First-principles data

Within r2SCAN meta-GGA, tetragonal BaNdCuO2(BO3) (P4bm) (remark: 4f moments left out) is found to have a maximum magnetic moment on an individual atom of 0.51 Bohr magnetons, a J_s of 0.00 T and an E(lowest non-FM order) − E(FM) of -79 meV per magnetic atom. Within r2SCAN meta-GGA, monoclinic HfZnSi2 (C2/m) is found to have a density ρ of 7.88 g/cm^3, an E_compound − E_competing phases of 31 meV atom⁻¹, a cohesive energy (E_coh) of 4.69 eV atom⁻¹ and an electronic DOS g(E_F) of 0.22 per eV per atom. orthorhombic SrCaS2 (Pmmn) was studied in r2SCAN meta-GGA, where its modulus of rigidity (G) equals 38 GPa and its modulus of elasticity equals 94 GPa. tetragonal Ba2LaTi3H3O6 (P4/mmm) was studied in r2SCAN meta-GGA, where its magnetization M equals 0.00 μB/atom.